Calculated properties

Cl⁻ production by DEA to gas-phase CrCl4 with CrCl3 as the neutral fragment by CCSD(T)//ωB97X-D3(BJ) (remark: not checked against measurements; some of this molecule's thresholds have a large triples correction) → 0 K thermochemical threshold energy -0.95 eV
a-SiO2 (normal density, bond-switching model), one triplet O2 molecule, at the limiting constriction of one model cell, a ring with 7 Si and 7 O, centered 2.44 Å from the closest atom of the gas-free glass, tightest contact O–O at 2.51 Å by rev-vdW-DF2 on r²SCAN+rVV10 geometries (remark: the same calculation in r2SCAN+rVV10 missed its lab check on average over such films; the glass is a bond-switching model; the search can miss sites where the gas takes an electron or reacts) → bottleneck energy of the easiest permeation path through the glass, relative to the permeant in vacuum 0.38 eV, bottleneck energy of the easiest diffusion path through the glass, relative to the most stable site 0.63 eV
reaction of HF with Si(OH)3(GeH3) in water to give SiF(OH)3 and GeH4, purely implicit solvation in pure water, undissociated molecules at 1 M by ωB97M-V/SMD//B3LYP-D4 (remark: checked against only a few measurements; the continuum hydrates HF too weakly) → Gibbs free energy of reaction at 25 °C -145.7 kJ mol⁻¹, electronic reaction energy -137.9 kJ mol⁻¹
clean (001) surface of monoclinic WO3, ordered monolayer of the alcohol C18H38O (R-OH → RO* + H*, R = octadecyl, H* on a surface anion), grafting density 3.69 molecules/nm², 2 per simulation cell by optB88-vdW on rev-vdW-DF2 geometries (remark: not checked against measurements; protons moved, so the layer isn't quite the equation's product) → per-molecule reaction energy ΔEr (from the uncoated surface and gaseous reactant, ΔEr < 0 favorable) -3.36 eV
cubic GaAs (No. 216), substitutional Mg on the Ga site at the Ga-core 30° Shockley partial, Burgers vector 1/6⟨112⟩, line along ⟨110⟩, glide plane (111), core structure: glide set, with its core atoms paired along the line, one defect per 16.0 Å of line by r2SCAN (remark: not checked against measurements; includes the potential of a charged line, which depends on the cell) → core-site defect level (+1/-1) above bulk Ev 0.41 eV
bare Cu(111) surface, reaction SiMe2(nBu)(NMe2) → C8H20NSi* + H* (by C-H scission; SiMe2(nBu)(NMe2) = butyl(dimethylamino)dimethylsilane), 1.48 nm² supercell, gas pressure 10 Pa by transition-state theory on r²SCAN+rVV10 (remark: this method missed its lab check on sticking probabilities; a lower path may exist; assumes that the H is carried off) → log10(r_net / s⁻¹) per site at 150 °C, competing reactions neglected -0.6, log10(r_net / s⁻¹) per site at 250 °C, competing reactions neglected -0.9, log10(r_net / s⁻¹) per site at 350 °C, competing reactions neglected -1.2, log10(r_net / s⁻¹) per site at 450 °C, competing reactions neglected -1.5
Re(0001) with 3.8 Br per nm² on its terrace, etch step *ReBr + *Br → ReBr2(g) (the Re is an adatom, and takes Br from the terrace), 1.05 nm² cell by RPBE//r²SCAN+rVV10 (remark: not checked against measurements; the open-shell product is less sure) → reaction energy with the separated products as the final state 4.61 eV, product desorption energy 4.30 eV, E_des (from the most stable adsorbed form found) 4.54 eV
Mo in place of one Al atom in the top plane of the Al(111) surface by r²SCAN+rVV10 on rescaled rev-vdW-DF2 geometries (remark: the same calculation in rev-vdW-DF2 missed its lab check on pure metals) → ΔE_sub (Mo from Mo(s), Al to Al(s)) -0.24 eV, segregation energy ΔE_seg referenced to a like site 4.7 Å beneath the surface (negative values favour this site) 0.76 eV
Al2O3 on GaN(0001), Al atom (bonded to 3 O at 1.68 to 1.73 Å; 2.0 Å from the defect's centre; 4.6 Å into the amorphous Al2O3 from the interface at the Ga face (0001) of GaN) at an O vacancy (charge +2; 4.8 Å into the amorphous Al2O3 from the interface at the Ga face (0001) of GaN) in a stack by r²SCAN ΔSCF on HSE06 geometries (remark: atoms' shifts narrowly missed their lab check; one small model of the interface; the glass has partly ordered; includes a wider rearrangement of the stack; the frozen core made Al's shifts 12% off in test molecules; not converged with the cell's size) → ΔBE (Al 2p, same atom, with defect minus without) 1.80 eV
SiOₓ (amorphous, x = 1.75, cell formula Si40O70), reaction Si-Si + H2O → Si-OH + H-Si of one molecule with one Si-Si bond, at one 2.32 Å bond picked for a low transition state and as typical, with the attacked Si bonded to 3 O and 1 Si, and the leaving Si to 3 O and 1 Si at angles of 103°, 111° and 119° to the bond by rev-vdW-DF2 on r²SCAN+rVV10 geometries (remark: not checked against measurements; the glass is a bond-switching model) → relative energy ΔE of the reactant complex (free gas + empty glass = 0) -0.43 eV
SiI2 transfer from adsorbed cyclo[C(CH2CH3)(SiI2)CHCHCHCH] to the Si-terminated IrSi(011) surface (axes b < a < c) to leave adsorbed EtCp by RPBE//rev-vdW-DF2 (remark: not checked against measurements) → energy change of the surface reaction, each species adsorbed on its own -0.45 eV
pristine TiN(100), MoO2Cl2 adsorbed on a full inhibitor layer of 3-hexyne (bound by hexyne → C6H9* + ½ H2; 2.8 per nm²), less one molecule per cell,, A = 1.78 nm² per cell by transition-state theory on r²SCAN+rVV10 (remark: not checked against measurements; its electronic state is in doubt; with estimated vibrations) → Arrhenius activation energy of molecular desorption at 400 °C 4.20 eV, log10 of the desorption prefactor of the molecularly adsorbed species in s⁻¹ at 400 °C 19.1, log10 k_des (k_des in s⁻¹) for desorption of the intact molecule at 250 °C -21.4, log10 k_des (k_des in s⁻¹) for desorption of the intact molecule at 400 °C -12.3, log10 k_des (k_des in s⁻¹) for desorption of the intact molecule at 550 °C -6.6